* α-ZnP$_{2}$: HSE smallest vertical energy difference, up to 5 eV, between the electron band and the next band near the conduction band edge in HSE06 0.08 eV
* Ag$_{2}$InBS$_{4}$ (I-4, #82): HSE smallest vertical energy difference, up to 5 eV, between the electron band and the next band near the conduction band edge in HSE06 1.26 eV
* FeSi-type OsSi: HSE smallest vertical energy difference, up to 5 eV, between the electron band and the next band near the conduction band edge in HSE06 0.15 eV
* HfOS (P2$_{1}$3, #198): HSE smallest vertical energy difference, up to 5 eV, between the electron band and the next band near the conduction band edge in HSE06 0.04 eV
* Si2Se (Cmcm): HSE smallest vertical energy difference, up to 5 eV, between the electron band and the next band near the conduction band edge in HSE06 0.66 eV
* Cd$_{2}$SnGeP$_{4}$ (I-4, #82): HSE smallest vertical energy difference, up to 5 eV, between the electron band and the next band near the conduction band edge in HSE06 0.66 eV
* Mg$_{2}$Ge$_{2}$As$_{3}$P (C2, #5): HSE smallest vertical energy difference, up to 5 eV, between the electron band and the next band near the conduction band edge in HSE06 0.06 eV
* magnesium tin selenide (Mg$_{2}$SnSe$_{4}$) (Pnma, #62): HSE smallest vertical energy difference, up to 5 eV, between the electron band and the next band near the conduction band edge in HSE06 0.06 eV
* Zn2GaO2N (P63mc): HSE smallest vertical energy difference, up to 5 eV, between the electron band and the next band near the conduction band edge in HSE06 1.19 eV
* lutetium zinc gallium oxide (LuZnGaO$_{4}$) (R3m, #160): HSE smallest vertical energy difference, up to 5 eV, between the electron band and the next band near the conduction band edge in HSE06 2.64 eV
* AgInS2 (Pna21): HSE smallest vertical energy difference, up to 5 eV, between the electron band and the next band near the conduction band edge in HSE06 1.41 eV
* Bi$_{2}$GeO$_{5}$ (Cmc2$_{1}$, #36): HSE smallest vertical energy difference, up to 5 eV, between the electron band and the next band near the conduction band edge in HSE06 0.78 eV
* Ga5As3Se3 (Pmm2): HSE smallest vertical energy difference, up to 5 eV, between the electron band and the next band near the conduction band edge in HSE06 0.64 eV
* ZnCN2 (I-42d): HSE smallest vertical energy difference, up to 5 eV, between the electron band and the next band near the conduction band edge in HSE06 0.82 eV
* zinc molybdenum oxide (ZnMoO$_{2}$) (C2/m, #12), carriers: both: HSE (remark: without spin-orbit coupling) smallest vertical energy difference, up to 5 eV, between the electron band and the next band near the conduction band edge in HSE06 1.83 eV, HSE06 hole effective mass along the lightest direction 0.58 m_e, HSE06 hole effective mass along the heaviest direction 19.99 m_e, assured HSE06 hole DOS effective mass 4.08 m_e, p-type Fermi surface complexity factor calculated with the HSE06 hybrid functional 5.1, assured hole Fermi surface complexity factor (HSE06) 5.1
* In$_{3}$AsS$_{3}$ (Cm, #8): HSE smallest vertical energy difference, up to 5 eV, between the electron band and the next band near the conduction band edge in HSE06 1.05 eV
* C$_{4}$N$_{6}$ (Cmce, #64): HSE smallest vertical energy difference, up to 5 eV, between the electron band and the next band near the conduction band edge in HSE06 0.07 eV, HSE06 max(⟨m$_{e}$*⟩, ⟨m$_{h}$*⟩) 4.32 m_e
* silver zinc gallium selenide (AgZnGaSe$_{3}$) (Cm, #8): HSE smallest vertical energy difference, up to 5 eV, between the electron band and the next band near the conduction band edge in HSE06 1.93 eV
* ZnIn$_{2}$GeAs$_{4}$ (I-42m, #121): HSE smallest vertical energy difference, up to 5 eV, between the electron band and the next band near the conduction band edge in HSE06 1.27 eV
* barium indium telluride (BaIn$_{2}$Te$_{4}$) (Cccm, #66): HSE smallest vertical energy difference, up to 5 eV, between the electron band and the next band near the conduction band edge in HSE06 0.80 eV
* kesterite Cu$_{2}$ZnSnSe$_{4}$: HSE smallest vertical energy difference, up to 5 eV, between the electron band and the next band near the conduction band edge in HSE06 1.75 eV
* BeGeP2 (I-42d): HSE smallest vertical energy difference, up to 5 eV, between the electron band and the next band near the conduction band edge in HSE06 0.00 eV
* KZn4P3 (R-3m, rhombohedral): HSE smallest vertical energy difference, up to 5 eV, between the electron band and the next band near the conduction band edge in HSE06 0.73 eV
* scheelite-type SrWO$_{4}$: HSE smallest vertical energy difference, up to 5 eV, between the electron band and the next band near the conduction band edge in HSE06 0.00 eV, HSE06 DOS effective mass m*$_{d}$ (electron or hole, whichever is larger) 3.76 m_e